Compound & Symmetry & Method & net magnetic moment μ [μB per atom] \\
\hline
Mg₂Rh₃Sc & No. 164 & DFT (r2SCAN) & 0.0 \\
Be₃Cd₂Se₅ & No. 5 & r2SCAN+rVV10 & 0.0 \\